Simulation summary

a free-standing (101) film of 6 cation layers cut from anatase (I41/amd) TiO2, 2×1 cell, bare, doped with 2 In for Ti and 1 O vacancy per 39 Å² cell, dopants in the outermost cation layer by r²SCAN+rVV10 (remark: not checked against measurements) => average bond-vector distortion on doping, cation layer 1 counted from the dopant side 0.95 angstrom, average bond-vector distortion on doping, cation layer 2 counted from the dopant side 0.17 angstrom, average bond-vector distortion on doping, cation layer 3 counted from the dopant side 0.06 angstrom, average bond-vector distortion on doping, cation layer 4 counted from the dopant side 0.02 angstrom, average bond-vector distortion on doping, cation layer 5 counted from the dopant side 0.01 angstrom, average bond-vector distortion on doping, cation layer 6 counted from the dopant side 0.01 angstrom
freestanding (-111)-oriented monoclinic HfO2 (P21/c) thin film with a thickness of 6 cation layers, Sm-doped at the slab center, 2 Sm on Hf sites and 1 oxygen vacancy per 44 Å², unpassivated by r²SCAN+rVV10 (remark: not checked against measurements) => mean doping-induced bond-vector change in cation layer 1 from the surface, averaged over both faces 0.09 angstrom, mean doping-induced bond-vector change in cation layer 2 from the surface, averaged over both faces 0.13 angstrom, mean doping-induced bond-vector change in cation layer 3 from the surface, averaged over both faces 0.30 angstrom
freestanding (-111)-oriented monoclinic ZrO2 (P21/c) thin film with a thickness of 6 cation layers, with 2 H2O taken up on each face, doped with 1 Si for Zr per 44 Å² cell, dopants in the middle layers by r²SCAN+rVV10 (remark: not checked against measurements) => mean doping-induced bond-vector change in cation layer 1 from the surface, averaged over both faces 0.06 angstrom, mean doping-induced bond-vector change in cation layer 2 from the surface, averaged over both faces 0.11 angstrom, mean doping-induced bond-vector change in cation layer 3 from the surface, averaged over both faces 0.30 angstrom
freestanding (001)-oriented monoclinic Hf0.5Zr0.5O2 (P21/c) thin film with a thickness of 6 cation layers, 2×1 cell with Hf and Zr in alternating planes, unpassivated surfaces, 1 Mg replacing Hf and 1 O vacancy per 53-Å² cell, dopants in cation layer 2 counted from the side with the lower vacuum level before doping by r²SCAN+rVV10 (remark: not checked against measurements) => average bond-vector distortion on doping, cation layer 1 counted from the higher-vacuum-level face of the undoped film 0.03 angstrom, average bond-vector distortion on doping, cation layer 2 counted from the higher-vacuum-level face of the undoped film 0.04 angstrom, average bond-vector distortion on doping, cation layer 3 counted from the higher-vacuum-level face of the undoped film 0.08 angstrom, average bond-vector distortion on doping, cation layer 4 counted from the higher-vacuum-level face of the undoped film 0.20 angstrom, average bond-vector distortion on doping, cation layer 5 counted from the higher-vacuum-level face of the undoped film 0.65 angstrom, average bond-vector distortion on doping, cation layer 6 counted from the higher-vacuum-level face of the undoped film 0.75 angstrom
Pca2_1 Hf0.5Zr0.5O2 (010) slab in vacuum (6 cation layers), polar axis c, Hf and Zr in alternate planes, 2×1 cell, bare, doped with 2 Y for Hf and 1 O vacancy per 53 Å² cell, dopants in the second cation layer by r²SCAN+rVV10 (remark: not checked against measurements; includes a move of the O vacancy to the surface) => average bond-vector distortion on doping, cation layer 1 counted from the dopant side 0.61 angstrom, average bond-vector distortion on doping, cation layer 2 counted from the dopant side 0.73 angstrom, average bond-vector distortion on doping, cation layer 3 counted from the dopant side 0.50 angstrom, average bond-vector distortion on doping, cation layer 4 counted from the dopant side 0.23 angstrom, average bond-vector distortion on doping, cation layer 5 counted from the dopant side 0.07 angstrom, average bond-vector distortion on doping, cation layer 6 counted from the dopant side 0.02 angstrom
a free-standing (100) film of 6 cation layers cut from polar orthorhombic (Pca21) HfO2, polar axis c, 1×2 cell, bare, doped with 2 Al for Hf and 1 O vacancy per 51 Å² cell, dopants in the second cation layer by r²SCAN+rVV10 (remark: not checked against measurements; the doped film is only metastable) => average bond-vector distortion on doping, cation layer 1 counted from the dopant side 0.51 angstrom, average bond-vector distortion on doping, cation layer 2 counted from the dopant side 0.56 angstrom, average bond-vector distortion on doping, cation layer 3 counted from the dopant side 0.12 angstrom, average bond-vector distortion on doping, cation layer 4 counted from the dopant side 0.05 angstrom, average bond-vector distortion on doping, cation layer 5 counted from the dopant side 0.03 angstrom, average bond-vector distortion on doping, cation layer 6 counted from the dopant side 0.01 angstrom
Pca2_1 Hf0.5Zr0.5O2 (111) slab in vacuum (6 cation layers), polar axis c, Hf and Zr in alternate planes, with 1 × (OH⁻ added on the positive face and H⁺ added on the negative face), doped with 1 Ge for Hf per 45 Å² cell, dopants in the outermost cation layer at the polarization's positive face by r²SCAN+rVV10 (remark: not checked against measurements) => dopant-induced mean bond-vector change of cation layer 1 (layers counted from the polarization's positive face) 0.40 angstrom, dopant-induced mean bond-vector change of cation layer 2 (layers counted from the polarization's positive face) 0.08 angstrom, dopant-induced mean bond-vector change of cation layer 3 (layers counted from the polarization's positive face) 0.02 angstrom, dopant-induced mean bond-vector change of cation layer 4 (layers counted from the polarization's positive face) 0.01 angstrom, dopant-induced mean bond-vector change of cation layer 5 (layers counted from the polarization's positive face) 0.00 angstrom, dopant-induced mean bond-vector change of cation layer 6 (layers counted from the polarization's positive face) 0.00 angstrom
Pca2_1 ZrO2 (111) slab in vacuum (6 cation layers), polar axis along c, 1×2 supercell (92 Å²) with 2 OH⁻ adsorbed on the positive surface and 2 H⁺ on the negative surface, 2 Al substituting for Zr and 1 oxygen vacancy, dopants in the outermost cation layer of the negative polar surface by r²SCAN+rVV10 (remark: not checked against measurements; includes a lasting rearrangement of the host) => dopant-induced mean bond-vector change of cation layer 1 (layers counted from the polarization's positive face) 0.00 angstrom, dopant-induced mean bond-vector change of cation layer 2 (layers counted from the polarization's positive face) 0.00 angstrom, dopant-induced mean bond-vector change of cation layer 3 (layers counted from the polarization's positive face) 0.00 angstrom, dopant-induced mean bond-vector change of cation layer 4 (layers counted from the polarization's positive face) 0.02 angstrom, dopant-induced mean bond-vector change of cation layer 5 (layers counted from the polarization's positive face) 0.06 angstrom, dopant-induced mean bond-vector change of cation layer 6 (layers counted from the polarization's positive face) 0.39 angstrom
Pca2_1 ZrO2 (100) slab in vacuum (6 cation layers), Ps ∥ c, 1×2 supercell, clean faces, 1 Ce-for-Zr substitution(s) per 51 Å², located in the surface cation layer by r²SCAN+rVV10 (remark: not checked against measurements) => average bond-vector distortion on doping, cation layer 1 counted from the dopant side 0.56 angstrom, average bond-vector distortion on doping, cation layer 2 counted from the dopant side 0.22 angstrom, average bond-vector distortion on doping, cation layer 3 counted from the dopant side 0.05 angstrom, average bond-vector distortion on doping, cation layer 4 counted from the dopant side 0.02 angstrom, average bond-vector distortion on doping, cation layer 5 counted from the dopant side 0.01 angstrom, average bond-vector distortion on doping, cation layer 6 counted from the dopant side 0.01 angstrom
a free-standing (001) film of 6 cation layers cut from monoclinic (P21/c) ZrO2, 2×1 cell, bare, doped with 1 N for O and 1 F for O per 54 Å² cell, dopants in the outermost cation layer by r²SCAN+rVV10 (remark: not checked against measurements) => average bond-vector distortion on doping, cation layer 1 counted from the dopant side 0.15 angstrom, average bond-vector distortion on doping, cation layer 2 counted from the dopant side 0.06 angstrom, average bond-vector distortion on doping, cation layer 3 counted from the dopant side 0.02 angstrom, average bond-vector distortion on doping, cation layer 4 counted from the dopant side 0.00 angstrom, average bond-vector distortion on doping, cation layer 5 counted from the dopant side 0.00 angstrom, average bond-vector distortion on doping, cation layer 6 counted from the dopant side 0.00 angstrom
freestanding (111)-oriented monoclinic HfO2 (P21/c) thin film with a thickness of 6 cation layers, unpassivated slab, 1 Ti in place of Hf per 49 Å² in-plane cell, dopants in the second cation plane from the surface by r²SCAN+rVV10 (remark: not checked against measurements) => average bond-vector distortion on doping, cation layer 1 counted from the dopant side 0.05 angstrom, average bond-vector distortion on doping, cation layer 2 counted from the dopant side 0.07 angstrom, average bond-vector distortion on doping, cation layer 3 counted from the dopant side 0.03 angstrom, average bond-vector distortion on doping, cation layer 4 counted from the dopant side 0.01 angstrom, average bond-vector distortion on doping, cation layer 5 counted from the dopant side 0.00 angstrom, average bond-vector distortion on doping, cation layer 6 counted from the dopant side 0.00 angstrom
Pca2_1 HfO2 (001) slab in vacuum (6 cation layers), polar c axis, 1×2 supercell, 2 OH⁻ adsorbed on the positive surface and as many H⁺ on the negative, 2 La substituting for Hf and 1 O vacancy, all per 52 Å² cell, dopants in the central layers by r²SCAN+rVV10 (remark: not checked against measurements; the doped film is only metastable) => dopant-induced mean bond-vector change of cation layer 1 (layers counted from the polarization's positive face) 0.04 angstrom, dopant-induced mean bond-vector change of cation layer 2 (layers counted from the polarization's positive face) 0.06 angstrom, dopant-induced mean bond-vector change of cation layer 3 (layers counted from the polarization's positive face) 0.21 angstrom, dopant-induced mean bond-vector change of cation layer 4 (layers counted from the polarization's positive face) 0.45 angstrom, dopant-induced mean bond-vector change of cation layer 5 (layers counted from the polarization's positive face) 0.54 angstrom, dopant-induced mean bond-vector change of cation layer 6 (layers counted from the polarization's positive face) 0.50 angstrom
a free-standing (001) film of 6 cation layers cut from monoclinic (P21/c) HfO2, 2×1 cell, bare, doped with 2 Sc for Hf and 1 O vacancy per 53 Å² cell, dopants in the middle layers by r²SCAN+rVV10 (remark: not checked against measurements) => mean doping-induced bond-vector change in cation layer 1 from the surface, averaged over both faces 0.04 angstrom, mean doping-induced bond-vector change in cation layer 2 from the surface, averaged over both faces 0.13 angstrom, mean doping-induced bond-vector change in cation layer 3 from the surface, averaged over both faces 0.19 angstrom
Pca2_1 Hf0.5Zr0.5O2 (111) slab in vacuum (6 cation layers), polar axis c, Hf and Zr in alternate planes, with 1 × (OH⁻ added on the positive face and H⁺ added on the negative face), doped with 1 Si for Hf per 45 Å² cell, dopants in the middle layers by r²SCAN+rVV10 (remark: not checked against measurements) => dopant-induced mean bond-vector change of cation layer 1 (layers counted from the polarization's positive face) 0.01 angstrom, dopant-induced mean bond-vector change of cation layer 2 (layers counted from the polarization's positive face) 0.03 angstrom, dopant-induced mean bond-vector change of cation layer 3 (layers counted from the polarization's positive face) 0.11 angstrom, dopant-induced mean bond-vector change of cation layer 4 (layers counted from the polarization's positive face) 0.33 angstrom, dopant-induced mean bond-vector change of cation layer 5 (layers counted from the polarization's positive face) 0.16 angstrom, dopant-induced mean bond-vector change of cation layer 6 (layers counted from the polarization's positive face) 0.04 angstrom
a free-standing (-111) film of 6 cation layers cut from monoclinic (P21/c) ZrO2, 2×1 cell, bare, doped with 2 La for Zr and 1 O vacancy per 89 Å² cell, dopants in the second cation layer by r²SCAN+rVV10 (remark: not checked against measurements) => average bond-vector distortion on doping, cation layer 1 counted from the dopant side 0.20 angstrom, average bond-vector distortion on doping, cation layer 2 counted from the dopant side 0.31 angstrom, average bond-vector distortion on doping, cation layer 3 counted from the dopant side 0.10 angstrom, average bond-vector distortion on doping, cation layer 4 counted from the dopant side 0.05 angstrom, average bond-vector distortion on doping, cation layer 5 counted from the dopant side 0.02 angstrom, average bond-vector distortion on doping, cation layer 6 counted from the dopant side 0.02 angstrom
Pca2_1 ZrO2 (111) slab in vacuum (6 cation layers), P along c, +P face capped with 1 OH⁻ and −P face with 1 H⁺, 2 Gd substituting Zr plus 1 O vacancy per 46 Å² cell, dopants at the film center by r²SCAN+rVV10 (remark: not checked against measurements; the doped film is only metastable) => dopant-induced mean bond-vector change of cation layer 1 (layers counted from the polarization's positive face) 0.03 angstrom, dopant-induced mean bond-vector change of cation layer 2 (layers counted from the polarization's positive face) 0.14 angstrom, dopant-induced mean bond-vector change of cation layer 3 (layers counted from the polarization's positive face) 0.62 angstrom, dopant-induced mean bond-vector change of cation layer 4 (layers counted from the polarization's positive face) 0.49 angstrom, dopant-induced mean bond-vector change of cation layer 5 (layers counted from the polarization's positive face) 0.23 angstrom, dopant-induced mean bond-vector change of cation layer 6 (layers counted from the polarization's positive face) 0.10 angstrom
slab model of the tetragonal Hf0.5Zr0.5O2 (101) surface (P42/nmc, free-standing, 6 cation layers), indexed on a 3.6 × 3.6 × 5.2 Å cell, Hf and Zr in alternate planes, bare, doped with 1 Ta for Hf and 1 N for O per 45 Å² cell, dopants in the middle layers by r²SCAN+rVV10 (remark: not checked against measurements; the doped film is only metastable) => mean doping-induced bond-vector change in cation layer 1 from the surface, averaged over both faces 0.14 angstrom, mean doping-induced bond-vector change in cation layer 2 from the surface, averaged over both faces 0.11 angstrom, mean doping-induced bond-vector change in cation layer 3 from the surface, averaged over both faces 0.10 angstrom
slab model of the tetragonal Hf0.5Zr0.5O2 (101) surface (P42/nmc, free-standing, 6 cation layers), Miller indices w.r.t. a = 3.6, b = 3.6, c = 5.2 Å, alternating Hf/Zr planes, clean, 1 V_O and 2 Lu_Hf per 45 Å², dopants in the outermost cation plane by r²SCAN+rVV10 (remark: not checked against measurements; the doped film is only metastable) => average bond-vector distortion on doping, cation layer 1 counted from the dopant side 0.46 angstrom, average bond-vector distortion on doping, cation layer 2 counted from the dopant side 0.25 angstrom, average bond-vector distortion on doping, cation layer 3 counted from the dopant side 0.08 angstrom, average bond-vector distortion on doping, cation layer 4 counted from the dopant side 0.02 angstrom, average bond-vector distortion on doping, cation layer 5 counted from the dopant side 0.01 angstrom, average bond-vector distortion on doping, cation layer 6 counted from the dopant side 0.01 angstrom
freestanding (-111)-oriented monoclinic Hf0.5Zr0.5O2 (P21/c) thin film with a thickness of 6 cation layers, Hf and Zr in alternate planes, with 2 H2O taken up on each face, doped with 1 Ti for Hf per 44 Å² cell, dopants in the outermost cation layer at the face with the higher vacuum level before doping by r²SCAN+rVV10 (remark: not checked against measurements; sensitive to the arrangement of H) => average bond-vector distortion on doping, cation layer 1 counted from the higher-vacuum-level face of the undoped film 0.10 angstrom, average bond-vector distortion on doping, cation layer 2 counted from the higher-vacuum-level face of the undoped film 0.02 angstrom, average bond-vector distortion on doping, cation layer 3 counted from the higher-vacuum-level face of the undoped film 0.01 angstrom, average bond-vector distortion on doping, cation layer 4 counted from the higher-vacuum-level face of the undoped film 0.00 angstrom, average bond-vector distortion on doping, cation layer 5 counted from the higher-vacuum-level face of the undoped film 0.00 angstrom, average bond-vector distortion on doping, cation layer 6 counted from the higher-vacuum-level face of the undoped film 0.00 angstrom
Pca2_1 Hf0.5Zr0.5O2 (001) slab in vacuum (6 cation layers), P along c, Hf/Zr alternating planes, 1×2, +P face capped with 2 OH⁻ and −P face with 2 H⁺, 1×Sr_Hf and 1×V_O per 53 Å² cell, dopants in the topmost cation layer at the OH⁻-capped +P face by r²SCAN+rVV10 (remark: not checked against measurements; includes a lasting rearrangement of the host) => dopant-induced mean bond-vector change of cation layer 1 (layers counted from the polarization's positive face) 0.60 angstrom, dopant-induced mean bond-vector change of cation layer 2 (layers counted from the polarization's positive face) 0.20 angstrom, dopant-induced mean bond-vector change of cation layer 3 (layers counted from the polarization's positive face) 0.07 angstrom, dopant-induced mean bond-vector change of cation layer 4 (layers counted from the polarization's positive face) 0.02 angstrom, dopant-induced mean bond-vector change of cation layer 5 (layers counted from the polarization's positive face) 0.01 angstrom, dopant-induced mean bond-vector change of cation layer 6 (layers counted from the polarization's positive face) 0.00 angstrom
freestanding (001)-oriented monoclinic HfO2 (P21/c) thin film with a thickness of 6 cation layers, bare 2×1 supercell of 53 Å² with 1 Ca substituting for Hf and 1 O vacancy, dopants in cation layer 2 from the surface by r²SCAN+rVV10 (remark: not checked against measurements; includes a lasting rearrangement of the host; includes a move of the O vacancy to the surface) => average bond-vector distortion on doping, cation layer 1 counted from the dopant side 0.78 angstrom, average bond-vector distortion on doping, cation layer 2 counted from the dopant side 0.78 angstrom, average bond-vector distortion on doping, cation layer 3 counted from the dopant side 0.29 angstrom, average bond-vector distortion on doping, cation layer 4 counted from the dopant side 0.13 angstrom, average bond-vector distortion on doping, cation layer 5 counted from the dopant side 0.07 angstrom, average bond-vector distortion on doping, cation layer 6 counted from the dopant side 0.05 angstrom
Pca2_1 Hf0.5Zr0.5O2 (001) slab in vacuum (6 cation layers), polar c axis, alternate Hf and Zr layers, 1 × 2 in-plane cell, OH⁻/H⁺ passivation (2 of each, OH⁻ on the positive face, H⁺ on the negative face), 2 Gd-for-Hf substitution and 1 O vacancy per 53 Å² cell, dopants in the outermost cation plane at the negative face by r²SCAN+rVV10 (remark: not checked against measurements) => dopant-induced mean bond-vector change of cation layer 1 (layers counted from the polarization's positive face) 0.00 angstrom, dopant-induced mean bond-vector change of cation layer 2 (layers counted from the polarization's positive face) 0.01 angstrom, dopant-induced mean bond-vector change of cation layer 3 (layers counted from the polarization's positive face) 0.02 angstrom, dopant-induced mean bond-vector change of cation layer 4 (layers counted from the polarization's positive face) 0.07 angstrom, dopant-induced mean bond-vector change of cation layer 5 (layers counted from the polarization's positive face) 0.32 angstrom, dopant-induced mean bond-vector change of cation layer 6 (layers counted from the polarization's positive face) 0.52 angstrom
Pca2_1 HfO2 (111) slab in vacuum (6 cation layers), polar c axis, 1×2 supercell, 2 OH⁻ adsorbed on the positive surface and as many H⁺ on the negative, 2 Y substituting for Hf and 1 O vacancy, all per 90 Å² cell, dopants in the central layers by r²SCAN+rVV10 (remark: not checked against measurements) => dopant-induced mean bond-vector change of cation layer 1 (layers counted from the polarization's positive face) 0.18 angstrom, dopant-induced mean bond-vector change of cation layer 2 (layers counted from the polarization's positive face) 0.18 angstrom, dopant-induced mean bond-vector change of cation layer 3 (layers counted from the polarization's positive face) 0.25 angstrom, dopant-induced mean bond-vector change of cation layer 4 (layers counted from the polarization's positive face) 0.08 angstrom, dopant-induced mean bond-vector change of cation layer 5 (layers counted from the polarization's positive face) 0.02 angstrom, dopant-induced mean bond-vector change of cation layer 6 (layers counted from the polarization's positive face) 0.01 angstrom
Pca2_1 HfO2 (100) slab in vacuum (6 cation layers), polar c axis, 1×2 cell, bare, Ce-doped with 1 Ce replacing Hf per 51 Å² cell, dopants in the second cation layer by r²SCAN+rVV10 (remark: not checked against measurements) => average bond-vector distortion on doping, cation layer 1 counted from the dopant side 0.09 angstrom, average bond-vector distortion on doping, cation layer 2 counted from the dopant side 0.11 angstrom, average bond-vector distortion on doping, cation layer 3 counted from the dopant side 0.05 angstrom, average bond-vector distortion on doping, cation layer 4 counted from the dopant side 0.01 angstrom, average bond-vector distortion on doping, cation layer 5 counted from the dopant side 0.00 angstrom, average bond-vector distortion on doping, cation layer 6 counted from the dopant side 0.00 angstrom
a free-standing (001) film of 6 cation layers cut from monoclinic (P21/c) ZrO2, 2×1 cell, bare, doped with 1 Zn for Zr and 1 O vacancy per 54 Å² cell, dopants in the outermost cation layer by r²SCAN+rVV10 (remark: not checked against measurements) => average bond-vector distortion on doping, cation layer 1 counted from the dopant side 0.49 angstrom, average bond-vector distortion on doping, cation layer 2 counted from the dopant side 0.24 angstrom, average bond-vector distortion on doping, cation layer 3 counted from the dopant side 0.07 angstrom, average bond-vector distortion on doping, cation layer 4 counted from the dopant side 0.03 angstrom, average bond-vector distortion on doping, cation layer 5 counted from the dopant side 0.02 angstrom, average bond-vector distortion on doping, cation layer 6 counted from the dopant side 0.01 angstrom
a free-standing (101) film of 6 cation layers cut from anatase (I41/amd) TiO2, 2×1 cell, bare, doped with 1 Ba for Ti and 1 O vacancy per 39 Å² cell, dopants in the outermost cation layer by r²SCAN+rVV10 (remark: not checked against measurements) => average bond-vector distortion on doping, cation layer 1 counted from the dopant side 0.89 angstrom, average bond-vector distortion on doping, cation layer 2 counted from the dopant side 0.12 angstrom, average bond-vector distortion on doping, cation layer 3 counted from the dopant side 0.05 angstrom, average bond-vector distortion on doping, cation layer 4 counted from the dopant side 0.02 angstrom, average bond-vector distortion on doping, cation layer 5 counted from the dopant side 0.01 angstrom, average bond-vector distortion on doping, cation layer 6 counted from the dopant side 0.01 angstrom